DFT results

## (0001) face of ruthenium with atomic oxygen adsorbed in one of every four hcp hollows (2×2 periodicity), reaction Ru(tmm)(CO)3 → C7H5O3Ru* + H* (by C-H scission, on the surface's metal atoms; Ru(tmm)(CO)3 = tricarbonyl(trimethylenemethane)ruthenium) at a full inhibitor layer of (dimethylamino)trimethylsilane (bound by SiMe3(NMe2) → SiC3H9* + C2H6N*; 1.1 per nm²), 1.76 nm² surface unit cell
r2SCAN+rVV10 results
remark: not checked against measurements; no path to this product was searched; the inhibitors move aside, over an unknown barrier
adsorbed-product state energy with respect to the isolated reactants: -2.16 eV

## bare tungsten(110), reaction C11H26NSi* + H2O → C11H27NOSi + H* at a full inhibitor layer of (dimethylamino)dimethyl(octyl)silane (bound by SiMe2(nOct)(NMe2) → SiC11H26N* + CH3*; 1.3 per nm²), 1.48 nm² surface unit cell
RPBE//r2SCAN+rVV10 results
remark: r2SCAN+rVV10 missed its lab check on layers' densities and losses; the reference surface relaxed to a lower form
adsorbed-product state energy with respect to the isolated reactants: -0.60 eV
ΔEr for non-interacting reactants going to non-interacting products: -1.88 eV
energy cost of desorbing the volatile by-product: -1.27 eV

## clean (100) surface of TiN, reaction [C2H6N]* + RuCpEt(CO)2 → [C2H6N]Ru(C5H5)Et(CO)* + CO (RuCpEt(CO)2 = dicarbonyl(cyclopentadienyl)(ethyl)ruthenium) at a full inhibitor layer of bis(dimethylamino)dimethylsilane (bound by SiMe2(NMe2)2 → SiC4H12N* + C2H6N*; 1.1 per nm²), 1.78 nm² surface unit cell
r2SCAN+rVV10 results
remark: not checked against measurements
adsorbed-product state energy with respect to the isolated reactants: 0.01 eV
ΔEr for non-interacting reactants going to non-interacting products: 0.94 eV

## amorphous SiO2 with 4.1 OH per nm², reaction O-[C3H9Si]* + Cu(dmap)2 → O-Cu(dmap)* + [C3H9Si]dmap (Cu(dmap)2 = bis(1-dimethylamino-2-propoxo)copper) at a full inhibitor layer of (dimethylamino)trimethylsilane (bound by SiMe3(NMe2) + H* → SiC3H9* + C2H7N; 2.8 per nm²), 1.45 nm² cell
optB88-vdW//r2SCAN+rVV10 results
remark: not checked against measurements; one patch of a glass that a learned potential made; the slab has a lower form
adsorbed-product state energy with respect to the isolated reactants: -0.22 eV
ΔEr for non-interacting reactants going to non-interacting products: 0.10 eV

## amorphous MoO₃ slab with a surface OH density of 4.1 per nm², modeling the native oxide on molybdenum, reaction O-[C3H9Si]* + MoCl5 → O-MoCl4* + [C3H9Si]Cl at a full inhibitor layer of (dimethylamino)trimethylsilane (bound by SiMe3(NMe2) + H* → SiC3H9* + C2H7N; 2.7 per nm²), 1.46 nm² surface unit cell
r2SCAN+rVV10 results
remark: not checked against measurements; one patch of a glass that a learned potential made
adsorbed-product state energy with respect to the isolated reactants: 0.39 eV
ΔEr for non-interacting reactants going to non-interacting products: 0.03 eV

## bare cobalt(0001), reaction Co(CO)3(NO) → Co(CO)3* + NO*, 0.84 nm² surface unit cell
r2SCAN+rVV10 results
remark: not checked against measurements
E(adsorbed products) − E(separated reactants), with the surface annealed: -2.79 eV

## bare copper(111), reaction [C4H9S]* + TiI4 → I* + [C4H9S]TiI3 at a full inhibitor layer of butanethiol (bound by BuSH → C4H9S* + ½ H2; 6.1 per nm²), less one molecule per cell,, 1.48 nm² surface unit cell
optB88-vdW//r2SCAN+rVV10 results
remark: not checked against measurements
adsorbed-product state energy with respect to the isolated reactants: -0.97 eV

## OH-terminated monoclinic HfO₂(1̄11) (2.3 terminal and 2.3 bridging OH nm⁻²), reaction [C4H9S]* + HfCl4 → Cl* + [C4H9S]HfCl3* at a full inhibitor layer of butanethiol (bound by BuSH + OH* → C4H9S* + H2O; 3.8 per nm²), 1.31 nm² surface unit cell
optB88-vdW//r2SCAN+rVV10 results
remark: not checked against measurements; in the adsorbed product the ligand only bridges to the surface
adsorbed-product state energy with respect to the isolated reactants: -1.58 eV

## amorphous WO3 with 4.1 OH per nm² (a model of tungsten's native oxide), carrying the product of O-H* + Ru(dmbd)(CO)3 → O-Ru(CO)3(dmbd·H)*, reaction Ru(CO)3(dmbd·H)* + H2 → RuH(CO)3(dmbd·H)* + H* (with that H on an atom that held the fragment), 1.46 nm² surface unit cell
ωB97M-V//r2SCAN+rVV10 results
remark: not checked against measurements; a product has no bond to the surface, and might desorb; one patch of a glass that a learned potential made; other bonds change too
adsorbed-product state energy with respect to the isolated reactants: -0.03 eV

## bare molybdenum(110), reaction MoF6 → MoF4* + F* + F* at a full inhibitor layer of 3-hexyne (bound by hexyne → C6H9* + ½ H2; 3.3 per nm²), 1.54 nm² surface unit cell
rev-vdW-DF2//r2SCAN+rVV10 results
remark: not checked against measurements; other bonds change too; the inhibitors move aside, over an unknown barrier
adsorbed-product state energy with respect to the isolated reactants: -0.66 eV

## amorphous Si₃N₄ with surface densities of 4.3 NH₂ and 4.3 NH per nm², reaction [C8H17O3P]H* + Ru(EtCp)2 → [C8H17O3P]Ru(EtCp)* + EtCpH (Ru(EtCp)2 = bis(ethylcyclopentadienyl)ruthenium) at a full inhibitor layer of octylphosphonic acid (bound by OctPO3H2 + NH2* → PC8H18O3* + NH3; 4.3 per nm²), less one molecule per cell,, 1.16 nm² surface unit cell
r2SCAN+rVV10 results
remark: not checked against measurements; its edge-sharing tetrahedra may be unusually reactive; one patch of a glass that a learned potential made; the reference layer relaxed to a lower form; the slab has a lower form
adsorbed-product state energy with respect to the isolated reactants: 0.96 eV

## clean (110) surface of NiAl, reaction MoO2Cl2 → MoOCl2* + O* at a full inhibitor layer of butanethiol (bound by BuSH → C4H9S* + ½ H2; 6.5 per nm²), 0.92 nm² surface unit cell
rev-vdW-DF2//r2SCAN+rVV10 results
remark: not checked against measurements; includes a rearrangement of the surface; the inhibitors move aside, over an unknown barrier
adsorbed-product state energy with respect to the isolated reactants: 0.07 eV

## OH-covered wurtzite CoO(0001) (5.7 bridging OH/nm²) as a model for the native oxide on Co, reaction O-H* + HfCl4 → O-HfCl3* + HCl at a full inhibitor layer of 3-hexyne (bound by hexyne + H* → C6H11*; 2.8 per nm²), less one molecule per cell,, 1.40 nm² surface unit cell
optB88-vdW//r2SCAN+rVV10 results
remark: not checked against measurements; this method nearly closes the oxide's gap
ΔEr for non-interacting reactants going to non-interacting products: -1.72 eV

## hydroxylated (1̄11) surface of monoclinic ZrO₂, with 4.5 bridging OH groups per nm², reaction [C2H5O]* + Ru(tmm)(CO)3 → [C2H5O]Ru(tmm)(CO)2* + CO (Ru(tmm)(CO)3 = tricarbonyl(trimethylenemethane)ruthenium) at a full inhibitor layer of ethanol (bound by EtOH + OH* → C2H5O* + H2O; 4.5 per nm²), 1.33 nm² surface unit cell
optB88-vdW//r2SCAN+rVV10 results
remark: not checked against measurements
adsorbed-product state energy with respect to the isolated reactants: 1.28 eV
ΔEr for non-interacting reactants going to non-interacting products: 1.31 eV

## Si(100)(2×1) saturated with one OH/H pair per dimer (all OH on one side of the row), reaction Si-H* + MoCl5 → Si-Cl* + MoHCl4 at a full inhibitor layer of (dimethylamino)trimethylsilane (bound by SiMe3(NMe2) + H* → SiC3H9* + C2H7N; 3.4 per nm²), less one molecule per cell,, 1.18 nm² surface unit cell
optB88-vdW//r2SCAN+rVV10 results
remark: not checked against measurements
adsorbed-product state energy with respect to the isolated reactants: -0.93 eV
ΔEr for non-interacting reactants going to non-interacting products: -0.19 eV

## O-Ru(dmpd)*-decorated amorphous Ta₂O₅ (4.7 OH per nm²), made by O-H* + Ru(dmpd)2 → O-Ru(dmpd)* + Hdmpd, reaction Ru(dmpd)* + H2 → RuH* + Hdmpd, 1.27 nm² surface unit cell
HSE06-D3(BJ)//r2SCAN+rVV10 results
remark: not checked against measurements; one patch of a glass that a learned potential made; the precursor's own reaction is doubtful; the reference surface relaxed to a lower form; the slab has a lower form
adsorbed-product state energy with respect to the isolated reactants: -0.30 eV
ΔEr for non-interacting reactants going to non-interacting products: 2.92 eV
annealed-surface reaction energy, separated reactants to separated products: 2.13 eV
energy cost of desorbing the volatile by-product: 3.22 eV

## disordered RuO2 layer on Ru(0001), with 3.8 OH per nm² (a model of ruthenium's native oxide), reaction Zr(NMe2)4 → C8H23N4Zr* + H* (by C-H scission; Zr(NMe2)4 = tetrakis(dimethylamido)zirconium), 1.57 nm² cell
rev-vdW-DF2//r2SCAN+rVV10 results
remark: not checked against measurements; its electronic state is in doubt; one patch of a glass that a learned potential made
adsorbed-product state energy with respect to the isolated reactants: -3.00 eV

## dimerized Ge(100)-(2×1) surface saturated with one H atom per dimer atom, reaction MoO2Cl2 → MoO2Cl* + Cl*, 1.28 nm² surface unit cell
optB88-vdW//r2SCAN+rVV10 results
remark: not checked against measurements
E(adsorbed products) − E(separated reactants), with the surface annealed: -0.07 eV

## bare cubic TaN(100), distorted, reaction Hf(NMe2)4 → C8H23HfN4* + H* (by C-H scission, on the surface's metal atoms; Hf(NMe2)4 = tetrakis(dimethylamido)hafnium), 1.54 nm² cell
rev-vdW-DF2//r2SCAN+rVV10 results
remark: not checked against measurements; a structure isn't fully relaxed; its electronic state is in doubt; the ideal slab's distortion is peculiar to this cell
E(adsorbed products) − E(separated reactants), with the surface annealed: -3.88 eV

## dimerized (100) face of Si₀.₅Ge₀.₅ (2×1 reconstruction, every dimer atom singly H-terminated), reaction Ge-H* + MoO2Cl2 → Ge-MoO2Cl* + HCl, 1.22 nm² surface unit cell
r2SCAN+rVV10 results
remark: not checked against measurements; one random arrangement of the alloy
adsorbed-product state energy with respect to the isolated reactants: 0.13 eV
ΔEr for non-interacting reactants going to non-interacting products: 0.45 eV
energy cost of desorbing the volatile by-product: 0.33 eV

## 4H-SiC(0001), with one OH on each top Si atom, reaction O-H* + Hf(OtBu)4 → O-Hf(OtBu)3* + tBuOH (Hf(OtBu)4 = tetrakis(tert-butoxo)hafnium), 1.80 nm² cell
r2SCAN+rVV10 results
remark: not checked against measurements; on the hexagonally stacked one of this polytype's two terraces; the gaseous product is hardly bound there
adsorbed-product state energy with respect to the isolated reactants: -1.36 eV

## a-TiO₂ slab with 4.1 OH per nm² following Mo(C₆H₆)₂ → Mo(C₆H₆)(ads) + C₆H₆(g), reaction Mo(C6H6)* + H2 → MoH(C6H6·H)*, 1.46 nm² surface unit cell
rev-vdW-DF2//r2SCAN+rVV10 results
remark: not checked against measurements; one patch of a glass that a learned potential made; the precursor's own reaction is doubtful; the product is barely a minimum; the reference surface relaxed to a lower form
adsorbed-product state energy with respect to the isolated reactants: 0.27 eV

## bare platinum(111), reaction Ru(EtCp)(dmpd) → C14H19Ru* + H* (by C-H scission; Ru(EtCp)(dmpd) = (2,4-dimethylpentadienyl)(ethylcyclopentadienyl)ruthenium), 1.07 nm² surface unit cell
RPBE//r2SCAN+rVV10 results
remark: not checked against measurements; its electronic state is in doubt
E(adsorbed products) − E(separated reactants), with the surface annealed: 0.71 eV